{"formula": "Ag2GeO3", "sg": "Cmc2_1, no. 36", "case": "(100) facet, 4.8 Å thick", "xc": "HSE06 hybrid DFT", "electron affinity (EA) [eV]": 3.78}
{"formula": "KBa2BiO5", "sg": "Immm", "case": "(010) surface, 12.9 Å film", "xc": "r2SCAN meta-GGA", "electron affinity (EA) [eV]": 3.57}
{"formula": "YScCSe", "sg": "R3m", "case": "(11-20) surface, 8.9 Å film", "xc": "EV93", "electron affinity (EA) [eV]": 2.75}
{"formula": "NaCdAs", "sg": "Pnma", "case": "(001) surface, 16.0 Å film", "xc": "r2SCAN meta-GGA", "electron affinity (EA) [eV]": 3.11}